Simulation summary

formula & symmetry & theory & result \\
\hline
Ba4Nb2WO12 & R-3m & r²SCAN & formation energy from the elements -3.09 eV per atom \\
Heusler InPd$_2$Gd & - & r²SCAN & saturation magnetisation μ_0M_s 0.00 T; absolute value of the spin polarization at E$_F$ 0.00 %; energetic preference for ferromagnetism over the lowest-lying alternative ordering -5 meV per magnetic atom \\
Ti$_2$NaO$_4$ & Pnma & r²SCAN & mass per unit volume 4.16 g/cm³; ΔE vs. competing phases -22 meV per atom; E$_{coh}$ per atom 6.14 eV per atom; density of states at the Fermi level 0.28 per eV per atom \\
SrCd2As2 & P-3m1 & r2SCAN+rVV10 & magnetization M 0.00 μB per atom \\